Computed values

melt-quenched amorphous InGaZnO4 (quench rate 270 K/ps), O atom (bonded to 1 In and 2 Ga; 3.31 Å from the defect) at an O vacancy with one H 2.7 Å away (charge -1; as H on metal; the missing O was bonded to 1 In, 1 Ga and 1 Zn; the metals nearest to the vacant site are In at 1.3 Å, Ga at 1.6 Å, Zn at 2.7 Å, In at 3.1 Å and Ga at 3.4 Å) by r²SCAN (remark: such values missed their lab check; a learned potential made the glass; metals trap two of the electrons, and in HSE06 such forms are almost never as stable as charge +1) => ¹⁷O quadrupolar coupling constant C_Q 4.55 MHz, EFG tensor asymmetry 0.43